DFT results

Calculations on the elementary step NC(O)O* + * → NCO* + O* on Cu(111) with optB88-vdW//rev-vdW-DF2 (remark: not checked against measurements) yield a reaction energy at infinite separation of the adsorbed species of -0.88 eV.
With ωB97M-V//r²SCAN+rVV10 with a CCSD(T) cluster correction, we obtain for the reaction O-H* + O-AlMeCl* → (O)2AlCl* + CH4 (later ligand exchange; following O-H* + AlMe2Cl → O-AlMeCl* + CH4; the grafted Al is bonded to one O and one OH of the surface) on amorphous SiO2 with 4.1 OH per nm² (1.45 nm² cell) (remark: not checked against measurements; one patch of a glass that a learned potential made) an overall reaction energy, products separated of 0.01 eV, an E_rxn, adsorbed final state, no desorption of -0.24 eV and an E_des of the gaseous product of 0.25 eV.
Calculations on the surface reaction Ti(CH₃)Cl₃(ads) + SiCl₃(ads) → Ti(CH₃)Cl₂(ads) + SiCl₄(ads) on Si-terminated C54 TiSi₂(111) with rev-vdW-DF2 (remark: this method puts whole depositions too far uphill; a pose that displaces a surface atom is lower) yield a reaction energy at infinite separation of the adsorbed species of 0.97 eV.
With optB88-vdW//rev-vdW-DF2, we obtain for Al(N(CH₃)₂)F* and F* formation from Al(N(CH₃)₂)F₂* on the NiAl(110) surface terminated by aluminum and nickel (remark: this method puts whole depositions too far uphill) a reaction energy at infinite separation of the adsorbed species of 0.79 eV.
With optB88-vdW//rev-vdW-DF2, we obtain for the surface reaction SiICH₃(ad) → CH₃(ad) + SiI(ad) on Si-terminated MoSi₂(101̄1) (hexagonal phase) (remark: not checked against measurements) a reaction energy at infinite separation of the adsorbed species of -0.04 eV.
With RPBE//rev-vdW-DF2, we obtain for the reaction RhCl(CO)₂* + Si* → Rh(CO)₂* + SiCl* on the Rh(111) surface (remark: this method puts whole depositions too far uphill) a reaction energy at infinite separation of the adsorbed species of -0.58 eV.
With optB88-vdW//rev-vdW-DF2, we obtain for Ru(acac)2* → Ru(acac)* + acac* on Ru(0001) (acac: acetylacetonate) (remark: this method puts whole depositions too far uphill) a reaction energy at infinite separation of the adsorbed species of 0.10 eV.
Calculations on the reaction tBuCOOH → O2CtBu* + H* (by O-H scission, opening one of the surface's Si-N bonds; tBuCOOH = pivalic acid) on amorphous Si₃N₄ surface with 4.3 NH₂ nm⁻² and 4.3 NH nm⁻² (1.16 nm² supercell) with HSE06-D3(BJ)//r²SCAN+rVV10 (remark: not checked against measurements; its edge-sharing tetrahedra may be unusually reactive; one patch of a glass that a learned potential made; the slab has a lower form) yield a reaction energy from the separated reactants to the adsorbed products of -1.32 eV.